Within r²SCAN, monoclinic Ti6TeS in #12 (periodic 2/2 multilayer) is found to have an average distance between S and its 9 nearest neighbours of 2.567 angstrom and an average distance between Te and its 9 nearest neighbours of 2.738 angstrom.